First-principles data

a Si vacancy with added 3 H near the interface of HfO2/SiO2 on Si(001) (3.0 Å into the Si from interface 1, the upper (001) face of Si against SiO2) was studied in HSE06 (remark: one site in one model), where its total spin magnetic moment (q = +1) equals 0.00 μ_B.

SiH2Cl adsorbed on Ru/Si-terminated CsCl-type RuSi(110) precovered with 2.1 tmm per nm² (0.97 nm² cell, tmm: trimethylenemethane) was studied in r²SCAN+rVV10//rev-vdW-DF2 (remark: the same calculation in rev-vdW-DF2 missed its lab check on clean surfaces), where its energy of formation from SiH₄(g), HCl(g) and H₂(g) equals -2.57 eV and its change in E_ads with respect to the pristine surface (positive = less strongly bound) equals -0.19 eV.

Within r2SCAN, an O atom (of a hydroxyl; neighbours In at 2.17 Å (which has 5 O), In at 2.26 Å (6 O), Zn at 2.26 Å (5 O); H at 0.971 Å; 0.97 Å from the defect) at interstitial H (charge +1; as a hydroxyl; nearest metals In at 2.6 Å, Zn at 2.7 Å, In at 2.8 Å, Zn at 2.9 Å and In at 3.0 Å) in amorphous In-Ga-Zn oxide (In:Ga:Zn = 1:2:1) (remark: such values missed their lab check; a learned potential made the glass) is found to have a ¹⁷O C_Q of -6.76 MHz and an asymmetry ηQ of the quadrupole coupling tensor of 0.78.

an As3≡Ga• dangling bond near the Al₂O₃/In₀.₅Ga₀.₅As(110) interface (1.2 Å into the In0.5Ga0.5As from interface 1, the upper (110) face of In0.5Ga0.5As against Al2O3, total charge +1, reaction: Ga-H + H on an anion → bare Ga + H2) was studied in HSE06 (remark: one path at one site in one model; an end point may not be fully relaxed; not checked against measurements), where its initial state energy (EIS) with respect to the isolated neutral DB, gaseous H₂ and a hole at the In₀.₅Ga₀.₅As valence band edge equals -1.68 eV and its energy of the transition state measured from the separated neutral dangling bond, H₂ gas molecule and hole at the top of the In₀.₅Ga₀.₅As valence band equals -0.39 eV.

A defect pair of the Li interstitial and B on the Ga site in GaN (charge +1, Cs symmetry, local vibrational mode: the 2nd highest of 9) was studied in r2SCAN (remark: may lie within the host's longitudinal optical band), where its normalized kinetic energy distribution (KED) weight in the mode for a neighboring N atom 1.79 Å away from the defect's B equals 0.33, its kinetic energy distribution (KED) fraction for the Li atom in the defect equals 0.31, its kinetic energy distribution (KED) fraction for the B atom in the defect equals 0.08, its normalized kinetic energy distribution (KED) weight in the mode for a neighboring N atom 1.58 Å away from the defect's B equals 0.07 and its tilt of the defect Li atom's oscillation direction away from the c-axis equals 66 deg.

Within HSE06, a defect pair of Li on the Mg site and Ga on the Mg site in MgO (charge -1, spin 1/2, about C2v symmetry) (remark: this charge is never the stable one) is found to have a summed spin population Σρ(Ga) of 0.40 electrons, a summed spin population Σρ(Li) of 0.00 electrons, a summed spin population Σρ(Mg) of 0.09 electrons and a summed spin population Σρ(O) of 0.51 electrons.

Within HSE06, a defect pair of a Si monovacancy and B on the C site in 4H-SiC (on the hexagonal site of C and the hexagonal site of Si, net spin 0 μB at charge +1 and 1 μB at charge 0) (remark: one charge is never the lowest (negative U); the same atoms are lower as another defect; the spin is unsure; it has rearranged away from the named sites) is found to have a (0/+1) CTL above the VBM of 2.25 eV and a (0/+1) CTL below the CBM of 0.89 eV.

Within HSE06 (partly with r²SCAN force constants) + T-matrix and Boltzmann transport, P on the O site in α-Ga₂O₃ (R-3c, no. 167) (charge +5, P relaxed off the site, like an interstitial beside a vacancy, no free-carrier scattering, 1e20 defects/cm³, averaged over directions) (remark: the same calculation in r2SCAN missed its lab check on dopants that give free carriers; the defect's scattering is probably a little low) is found to have a suppression of the phonon thermal conductivity at 300 K of 37 % and an increase in thermal resistivity at 300 K of 40 m K/kW.

ClF₃ adsorbate on chlorinated P2_1/c HfO₂(-111), 2.3 terminal and 6.9 bridging Cl nm⁻² (coverage 0.76 per nm², reacted: split into F2Cl2 (with Cl from the surface, on Hf) and F (on Hf), 1 Cl-F bond opened) was studied in r²SCAN+rVV10 (remark: not checked against measurements; other products may be lower), where its reactive chemisorption energy, gas-phase reference (negative = exothermic) equals -1.51 eV.

An O atom (bonded to 1 In, 1 Ga and 1 Zn; 3.66 Å from the defect) at interstitial H (charge -1; as a hydroxyl; nearest metals In at 2.6 Å, In at 2.7 Å, In at 2.8 Å, Zn at 3.2 Å and In at 3.2 Å) in a-InGaZnO (In:Ga:Zn = 4:1:1) was studied in r2SCAN (remark: not checked against measurements; a learned potential made the glass; it may ionize in a larger cell; metals trap two of the electrons, and in HSE06 such forms are almost never as stable as charge +1; without the cell's charged background, about 0.2 eV higher per unit of positive charge; with the core hole its sign may differ), where its O 1s XPS binding energy shift (initial-state approximation) referenced to the mean of all O sites in the defect-free film equals -0.10 eV and its O 1s binding energy shift in the initial-state approximation, relative to the same atom without the defect equals -0.20 eV.

Within rev-vdW-DF2, the reaction Ru(C6H6)(chd)* → Ru(cyclo[CH2CHCHCHCHCH])(C6H6)* + H* on Ru(10-15) precovered with 5.9 CO per nm² (1.69 nm² cell, chd: 1,3-cyclohexadiene) (remark: this method missed its lab check on clean surfaces' barriers; the clean surface's value is doubtful) is found to have a ΔETS relative to the clean surface (gas-phase reference for both) of 0.22 eV.

gaseous AlH(OSiMe3) (name: hydrido(trimethylsiloxo)aluminium) was studied in binary-encounter-Bethe (BEB) theory on Hartree-Fock orbitals with an ωB97M-V threshold (remark: this method missed its lab check), where its maximum total electron ionization cross section σ_max equals 16.4 Å².

Within HSE06, a Si vacancy near the interface of pseudomorphic Ge on Si(001) (3.4 Å into the Si from interface 1, at a site bonded to 4 Si) (remark: one site in one model; shallow levels aren't counted) is found to have a defect charge stable across the Ge bandgap of -2 e.

The reaction Br(g) → Br(surface) on InP(110) + 16.3 Br/nm² (adsorbed on the bare surface) (1.47 nm² cell) was studied in rev-vdW-DF2//r²SCAN+rVV10 (remark: r2SCAN+rVV10 missed its lab check on metals; a lower structure may exist; a rebuilt layer, which a real surface needn't reach), where its mean energy change of the reaction on going from zero to this coverage equals -2.40 eV.

Within r²SCAN+rVV10, a rearranged form of bare C54-TiSi2(001), after adsorbing 7.7 F per nm² (1.57 nm² cell) (remark: a rebuilt layer, which a real surface needn't reach) is found to have a mean net Bader charge of added F with 1 Si and 1 Ti neighbors of -0.87 e, a mean F–Ti distance for added F bonded to 1 Si and 1 Ti of 2.220 Å and a mean r_F–Si for added F bound to 1 Si and 1 Ti of 1.638 Å.

CH₂C(O)CHC(CH)O* → CH₂CCHC(CH)O* + O* on Al/Ru-terminated RuAl(110) was studied in rev-vdW-DF2 (remark: this method missed its lab check), where its transition-state energy relative to the adsorbed reactant equals 0.85 eV.

the reactant complex of the gas-phase protolysis AlH(CH3O)(CH3) + CH3OH → AlH(CH3O)2 + CH4 (singlet) was studied in PBE0-D3(BJ)//ωB97X-D3(BJ) (remark: not checked against measurements), where its 298 K enthalpy referenced to the isolated reactants equals -82.8 kJ mol⁻¹.

InAs (F-43m) with B on 1.56% of the In sites (2.8×10²⁰ cm⁻³) (periodic array of neutral dopants, at the undoped r2SCAN+rVV10 lattice, no spin-orbit coupling) was studied in LAK on r²SCAN geometries (remark: not checked against measurements), where its number of free charge carriers in the host bands per impurity atom equals 0.00.

gaseous NbOF (name: fluorooxoniobium) was studied in binary-encounter-Bethe (BEB) theory on G0W0 levels//ωB97X-D3(BJ) (remark: not checked against measurements), where its total electron impact ionisation cross-section at 8 eV equals 0.00359 Å², its total electron impact ionisation cross-section at 10 eV equals 0.382 Å², its total electron impact ionisation cross-section at 12 eV equals 0.767 Å², its total electron impact ionisation cross-section at 15 eV equals 1.66 Å², its total electron impact ionisation cross-section at 20 eV equals 3.36 Å² and its total electron impact ionisation cross-section at 30 eV equals 5.51 Å².

A defect pair of F on the O site and F on the O site in monoclinic ZrO₂ (charge +1, spin 1/2, on the O site with 3 Zr at a mean 2.09 Å and the O site with 3 Zr at a mean 2.09 Å, about C1 symmetry, nucleus: Zr with 7 O at 2.07 to 2.27 Å, 3.28 Å from the atom with the most spin) was studied in HSE06, where its Voronoi spin population of the atom equals 0.113 electrons, its atomic s spin population ρs (PAW sphere) equals 0.007 electrons, its site-projected net spin of p character (PAW sphere) equals 0.001 electrons, its d-orbital spin population in the atom's PAW sphere equals 0.077 electrons and its f-orbital spin population in the atom's PAW sphere equals 0.001 electrons.

The etch step (*Ge)3Ge• + BCl3(g) → (*Ge)3GeCl + BCl2(g) (the dangling bond taking Cl from BCl3) on (111)-oriented germanium in which every top surface atom carries one H atom (1.25 nm² cell) was studied in rev-vdW-DF2//r²SCAN+rVV10 (remark: not checked against measurements), where its relative energy of the separated products (separated reactants = 0) equals 1.31 eV, its relative energy of the adsorbed product state (separated reactants = 0) equals 1.03 eV and its E_des of the gaseous product equals 0.28 eV.

Sn on Ti's site in amorphous Ti35Al15N50 (mean over sites) was studied in RPBE on r²SCAN geometries (remark: not checked against measurements; a learned potential made the glass; some hops don't start from their lowest state; some hops differ from the host atom's; only 1 site gave a value; sites were chosen for an easy hop of the host's atom), where its vacancy binding energy, Eb, with a neighbouring Ti vacancy (positive if attractive) equals 0.79 eV and its ΔEa vs Ti self-diffusion, vacancy hop (barrier difference − binding) equals -0.66 eV.

surface fragment Al(Me-amd)I2 on the Al/Ni-terminated (110) face of NiAl (Me-amd: N,N'-dimethylacetamidinate) was studied in detailed balance with unit sticking on rev-vdW-DF2 (remark: this method missed its lab check on binding energies; some starts fell apart, so it may be short-lived), where its common logarithm of the desorption rate coefficient k_des in s⁻¹ at 200 °C equals 2.5.

A surface Cl atom (bonded to Al of the adsorbate; 0.6 Å above the adsorbate-free surface's top heavy atom) beside reacted AlMe2Cl (split into CH3AlCl2 (with Cl from the slab, on Cl) and CH3 (on Si)) on low-cristobalite SiO₂(101) with surface chlorine at an areal density of 4.9 nm⁻² (coverage 0.61 per nm²) was studied in PBEsol ΔSCF on r²SCAN+rVV10 geometries (remark: its lab check passed, but had no case like this; other products may be lower), where its Cl 2p3/2 binding energy (referenced to the vacuum level of the adsorbate-free surface, calibrated to one measured line) equals 204.57 eV.